DFT results

Task: estimate the a dielectric-dependent hybrid with spin–orbit coupling result for the LaInO3–BaZrO3 heterointerface on a (001) LaInO3 substrate.
Answer: VBO (LaInO3 relative to BaZrO3) 0.489 eV, calculated energy gap of LaInO3 4.78 eV and calculated energy gap of BaZrO3 5.27 eV

Task: estimate the r2SCAN+rVV10 result for Mo5Ge3(100) on monoclinic HfZrO4(001) [ferroelectric hafnia (100)] (remark: this method failed a lab check: work of separation).
Answer: ideal work of separation (W_sep) 1.36 J m-2

Q: What does r2SCAN+rVV10 give for GeSb2Te4(0001) on hexagonal CdSe(10-10)?
A: The ideal work of separation (W_sep) is 0.352 J m-2, the minimum interfacial distance is 3.16 Å and the interfacial dipole is -0.689 eV.

Task: estimate the r2SCAN result for Nb3Ti on top of HfSiO4 (remark: a learned potential made the glass).
Answer: Φm,vac (separated metal slab) 3.64 eV and work per unit area to separate the interface without relaxation 2.37 J m-2

Q: What does r2SCAN give for a film of Li on BP(001)?
A: The interface energy E_int is -0.593 J m-2.

Q: What does r2SCAN+rVV10 with HSE06 band edges give for a film of RuSi(100) on NaH(100)?
A: The VBO (RuSi relative to NaH) is 2.19 eV and the CBO (RuSi relative to NaH) is -2.01 eV.

Q: What does r2SCAN+rVV10 with HSE06 band edges give for SnS on Cu2WS4 (remark: this method failed a lab check: barrier for holes)?
A: The VBO (Cu2WS4 relative to SnS) is -1.14 eV.

Task: estimate the r2SCAN result for tetragonal BaPbF4 (space group P4/mmm).
Answer: calculated minimum direct band gap 5.36 eV

Task: estimate the r2SCAN+rVV10 result for Rh(100) on TiO2(112) [I41/amd].
Answer: minimum interfacial distance 2.02 Å and interfacial dipole -0.421 eV

Q: What does r2SCAN+rVV10 give for Nb2GaC(0001) on MnIr(101)?
A: The ideal work of separation (W_sep) is 5.42 J m-2, the minimum interfacial distance is 2.54 Å and the contact potential difference is -0.163 eV.

Q: What does r2SCAN+rVV10 give for MgSiAs2(001) on rhombohedral GeTe(11-20)?
A: The ideal work of separation (W_sep) is 0.848 J m-2, the minimum interfacial distance is 2.41 Å and the interfacial dipole is 0.226 eV.

Q: What does r2SCAN+rVV10 give for I4/mmm SrO2(001) on Pnma SrSnO3(010)?
A: The ideal work of separation (W_sep) is 0.857 J m-2, the minimum interfacial distance is 2.21 Å and the interfacial dipole is -0.486 eV.